{"compound": "MnFePtNi3", "space_group": "Pmmm", "system": "superlattice with a 1 + 1 repeat", "method": "PBEsol+DMFT", "largest lasting magnetic moment of any d shell in the paramagnetic regime [μB]": 3.364, "maximum instantaneous local moment of a d shell [μB]": 3.563}
{"compound": "NbWIr6", "space_group": "P-6m2", "system": "superlattice with a 1 + 1 repeat", "method": "PBEsol+DMFT", "largest lasting magnetic moment of any d shell in the paramagnetic regime [μB]": 0.000, "maximum instantaneous local moment of a d shell [μB]": 1.698, "mass enhancement m*/m": 1.006}
{"compound": "FeCoC", "space_group": "P21212", "system": "2 + 2 superlattice", "method": "PBEsol+DMFT", "largest lasting magnetic moment of any d shell in the paramagnetic regime [μB]": 0.817, "maximum instantaneous local moment of a d shell [μB]": 1.898, "mass enhancement m*/m": 1.899}
{"compound": "Ti3Ge", "space_group": "Pm-3n", "method": "PBEsol+DMFT", "largest lasting magnetic moment of any d shell in the paramagnetic regime [μB]": 0.275, "maximum instantaneous local moment of a d shell [μB]": 1.671, "mass enhancement m*/m": 1.288}
{"compound": "Ni3Cu", "space_group": "Imm2", "method": "PBEsol+DMFT", "largest lasting magnetic moment of any d shell in the paramagnetic regime [μB]": 0.313, "maximum instantaneous local moment of a d shell [μB]": 1.024, "mass enhancement m*/m": 2.264}
{"compound": "MgCrN2", "space_group": "P63/mmc", "method": "PBEsol+DMFT", "largest lasting magnetic moment of any d shell in the paramagnetic regime [μB]": 0.101, "maximum instantaneous local moment of a d shell [μB]": 1.833}
{"compound": "PtPdGe", "space_group": "P4/nmm", "method": "PBEsol+DMFT", "largest lasting magnetic moment of any d shell in the paramagnetic regime [μB]": 0.014, "maximum instantaneous local moment of a d shell [μB]": 0.707, "mass enhancement m*/m": 1.017}
{"compound": "La2NiCuAs2", "space_group": "P-6m2", "method": "PBEsol+DMFT", "largest lasting magnetic moment of any d shell in the paramagnetic regime [μB]": 0.059, "maximum instantaneous local moment of a d shell [μB]": 0.997, "mass enhancement m*/m": 1.083}
{"compound": "LaScPd2In2", "space_group": "P-3m1", "method": "PBEsol+DMFT", "largest lasting magnetic moment of any d shell in the paramagnetic regime [μB]": 0.008, "maximum instantaneous local moment of a d shell [μB]": 0.723, "mass enhancement m*/m": 1.004}
{"compound": "MoWPt4", "space_group": "Pmmm", "system": "1 + 1 superlattice", "method": "PBEsol+DMFT", "largest lasting magnetic moment of any d shell in the paramagnetic regime [μB]": 0.138, "maximum instantaneous local moment of a d shell [μB]": 1.790, "mass enhancement m*/m": 1.048}
{"compound": "CoPdB2", "space_group": "P21/c", "system": "2 + 2 superlattice", "method": "PBEsol+DMFT", "largest lasting magnetic moment of any d shell in the paramagnetic regime [μB]": 0.184, "maximum instantaneous local moment of a d shell [μB]": 1.435, "mass enhancement m*/m": 1.283}
{"compound": "Hf4MnFe3", "space_group": "P4/mmm", "method": "PBEsol+DMFT", "largest lasting magnetic moment of any d shell in the paramagnetic regime [μB]": 0.540, "maximum instantaneous local moment of a d shell [μB]": 1.902, "mass enhancement m*/m": 1.453}